Formula  Symmetry  System  Functional  Remark  Result  measured
ordered W₀.₂₅Mo₀.₇₅C  Pmn2₁, orthorhombic  neutral V_Mo (site 3 of 3), pure-element reservoirs, 32-atom supercell  hybrid DFT (HSE06)  doubtful: it includes the strain energy of another functional's geometry  defect formation energy 6.8 eV  -
Rh2O3(II)-type aluminum(III) oxide  -  Ni_Al, 1/16 substitution  PBEsol+SOC  -  computed widest gap near the Fermi level 3.110 eV; computed gap between filled and empty levels 0.481 eV  undoped Al2O3 (α (sapphire), R-3c): band gap 8.8 eV
KAuCl2  P63/mmc  (11-20) surface, 9.9 Å film  MS1  doubtful: it includes the strain energy of another functional's geometry  surface energy 0.1 J/m²  -
TiCoGa₂  Cmcm, orthorhombic  -  TM  -  density of states within about 0.2 eV of the Fermi level 0.546 states/eV per atom  -
NbO (niobium(II) oxide)  Pm3̄m, cubic  Si_Nb, 1/12 substitution  DFT-PBEsol  -  density of states within about 0.4 eV of the Fermi level 0.370 states/eV per atom  -
ScPtGaAl  Cmc2₁, orthorhombic  -  DFT-PBEsol  -  density of states within about 0.2 eV of the Fermi level 0.390 states/eV per atom; shear modulus (Hill average) 60.04 GPa; Young's modulus (Hill average) 155.6 GPa; Poisson's ratio (Hill average) 0.296; longitudinal speed of sound in a polycrystal 4.988 km/s; transverse speed of sound in a polycrystal 2.685 km/s  -
TiNb₃C₂As₂  P3m1, trigonal  Ag_Ti, 1/4 substitution  DFT-PBEsol  -  density of states within about 0.4 eV of the Fermi level 0.334 states/eV per atom  -
Hf2CuGe  P21/m  (010) surface, 3.7 Å film  r2SCAN+D3(BJ)-ATM  -  density of states within about 0.2 eV of the Fermi level 1.131 states/eV per atom  -